Calculated properties

clean Co(0001) vs. amorphous SiO2 with 4.1 OH/nm², initial uptake of bis(ethylbenzene)molybdenum with no inhibitor, precursor pressure of 10 Pa by transition-state theory on r2SCAN+rVV10 (no better than guessing on published processes) (remark: this method missed its lab check on sticking probabilities; first steps on ideal surfaces, not a film's selectivity; one patch of a glass that a learned potential made; the limits are for a further step that takes 1 s or no time; the slab has a lower form; this approach missed its lab check on selectivity; uptake on Co(0001) may be too high; uptake on SiO2 is rough) => lower bound on the uptake rate on Co(0001) relative to that on SiO2 at 150 °C, as log10 5.9, lower bound on the uptake rate on Co(0001) relative to that on SiO2 at 250 °C, as log10 5.9, lower bound on the uptake rate on Co(0001) relative to that on SiO2 at 350 °C, as log10 5.9, upper end of the range of log10(rate on Co(0001) / rate on SiO2) for uptake at 150 °C 7.4, upper end of the range of log10(rate on Co(0001) / rate on SiO2) for uptake at 250 °C 9.7, upper end of the range of log10(rate on Co(0001) / rate on SiO2) for uptake at 350 °C 11.3